the transition state for diffusion of S into the Si-terminated tetragonal WSi2(112) surface, 1.2 S atoms/nm², between its most stable site up to 2.15 Å deep and that 2.15 to 4.3 Å deep by rev-vdW-DF2 (remark: the saddle leads to a state with a displaced host atom) -> largest displacement of a host atom 2.28 Å, strain energy of the host lattice 5.38 eV
subsurface interstitial F under the Al/Ru-terminated RuAl(110) surface, the most weakly bound atom of an adsorbed layer of 5.3 F atoms/nm² (4 per cell), with the others left on the surface, most stable site 2.15 to 4.3 Å deep by rev-vdW-DF2 (remark: metastable, as a structure with a displaced host atom lies over 1 eV lower) -> largest displacement of a host atom (in the cell, from all its F atoms together) 0.81 Å, strain energy of the host lattice (in the cell, from all its F atoms together) 2.24 eV
subsurface H interstitial at the Si-terminated ZrSi2(021) surface, axes c < a < b, the most weakly bound atom of an adsorbed layer of 9.8 H atoms/nm² (6 per cell), with the others left on the surface, most stable site 2.58 to 5.16 Å deep by rev-vdW-DF2 -> largest displacement of a host atom (in the cell, from all its H atoms together) 0.26 Å, strain energy of the host lattice (in the cell, from all its H atoms together) 0.63 eV
subsurface interstitial F under the Al-terminated Al3Ti(110) surface, 1.4 F atoms/nm², most stable site up to 2.15 Å deep by rev-vdW-DF2 -> largest displacement of a host atom 1.06 Å, strain energy of the host lattice 0.82 eV
subsurface interstitial B under the Al-terminated NiAl(100) surface, 1.5 B atoms/nm², most stable site up to 2.15 Å deep by rev-vdW-DF2 (remark: a host atom moved far off its site; metastable, as a structure with a displaced host atom lies lower) -> largest displacement of a host atom 1.21 Å, strain energy of the host lattice 1.27 eV
O/Pt(111) penetration TS, 14.8 oxygen adatoms per square nanometer (7 per cell), all left on the surface but the most weakly bound, which is between its best surface site and its best buried site no deeper than 2.15 Å by rev-vdW-DF2 (remark: the saddle leads to a state with a displaced host atom) -> largest displacement of a host atom (in the cell, from all its O atoms together) 1.37 Å, strain energy of the host lattice (in the cell, from all its O atoms together) 4.23 eV
Rh(100) with subsurface interstitial N, N coverage 5.2 atoms/nm² (3 per cell), most weakly bound atom at its most stable site 2.15–4.3 Å below the surface, the rest staying adsorbed by rev-vdW-DF2 -> largest displacement of a host atom (in the cell, from all its N atoms together) 0.26 Å, strain energy of the host lattice (in the cell, from all its N atoms together) 0.99 eV
activated complex for boron diffusion into the scandium-terminated (010) face of ScSi, axes c < a < b, 1.7 B atoms/nm², between its most stable site up to 2.15 Å deep and that 2.15 to 4.3 Å deep by rev-vdW-DF2 (remark: run without spin, though it may be magnetic; the saddle leads to a state with a displaced host atom) -> largest displacement of a host atom 0.38 Å, strain energy of the host lattice 0.84 eV